Calculated properties

Crystal  Space group  System  Functional  Remark  Result
ZrSi₂C₃  P6₃mc, hexagonal  -  SevenNet-0 (machine-learned potential)  -  E_f -0.13 eV per atom
V₃Al₂N  P4₁32, cubic  +1% (001) biaxial strain  MACE-MPA-0 (machine-learned potential)  -  volume 12.4 Å³/atom
Mg₂STe  P3m1, trigonal  -  PET-OMat-S (machine-learned potential)  -  volume 28.3 Å³/atom
Ca₂LuTaO₆  P4/mmm, tetragonal  -  GGA-PBE  doubtful  CBM effective mass 0.47 m0